Ag4FCl3 [P4/mmm] by GGA-PBEsol -> electron effective mass 0.28 m_e